NiSiP$_2$(11-20) surface [No. 156] (8.6 Å film) was studied in PET-OMat-S (machine-learned potential), where its E$_{surf}$ equals 0.83 J/m².
Within DFT (PBEsol), Li$_4$CaSb$_2$(11-20) surface [No. 166] (9.3 Å film) is found to have an E$_{surf}$ of 0.61 J/m².
Within HISS+SOC, BaGa$_3$(10-11) surface [No. 194] (10.9 Å film) is found to have a computed energy gap of 0.00 eV.
Within MS-B86bl, ordered Sn$_{0.25}$Si$_{0.75}$(100) surface [No. 59] (10.1 Å film, hydrogen-capped) is found to have a VBM depth below vacuum of 4.78 eV.
Cu$_3$InSe$_4$ [No. 121] was studied in SevenNet-0 (machine-learned potential), where its bulk modulus B$_0$ equals 59 GPa.
Within EAM (force field), Ta$_2$MoPd [No. 123] is found to have a Hill shear modulus of 64.23 GPa, an aggregate Young's modulus Y (VRH) of 175.1 GPa, a C$_{11}$ of 266.2 GPa, a C$_{12}$ of 182.0 GPa, a C$_{13}$ of 191.4 GPa and a C$_{33}$ of 260.6 GPa.
A neutral Ba-site vacancy (site 1 of 2) in Ba$_3$InSb$_2$O$_9$ [No. 164] (45-atom cell, from the pure elements) was studied in r2SCAN meta-GGA, where its ΔE$_f$ equals 5.05 eV.
Within DFT (PBEsol), a neutral Ni-on-Sc antisite (13-fold site) in Sc6NiGa2 [P-62m] (27-atom cell) is found to have a near-Fermi-level density of states (DOS, window half-width ≈ 0.4 eV) of 1.198 states/eV per atom, a spin polarization ratio near the Fermi energy of 2.47 % and a largest local spin magnetic moment μ$_{spin}$ of 0.123 Bohr magnetons.
Sc$_2$Rh$_3$Ga [No. 164] was studied in HSE06 hybrid DFT, where its near-Fermi-level density of states (DOS, window half-width ≈ 0.4 eV) equals 0.173 states/eV per atom.
Ta$_3$TiVC$_5$(110) surface [No. 107] (8.7 Å film) was studied in HSE06 hybrid DFT (remark: doubtful: it includes the strain energy of another functional's geometry), where its E$_{surf}$ equals 1.56 J/m².
Within HSE06 hybrid DFT, substitutional Pb on the Al site in Al$_2$B$_5$N$_7$ [No. 5] (1 in 6) is found to have an energy of substitution of 10.67 eV.
Within HSE06 hybrid DFT, KMnCl$_3$(100) surface [No. 127] (6.9 Å film) (remark: not the ground state) is found to have a nearest-neighbor distance averaged over all atoms of 2.572 Å, a film thickness (nucleus to nucleus) of 6.138 Å and a shortest interatomic distance d$_{min}$ of 2.343 Å.